## D8m W5Si3, dilute C substituting for Si
DFT-r2SCAN results
remark: with a chemical potential of -0.47 eV for the replaced atom
solution energy relative to the elemental solute: 2.30 eV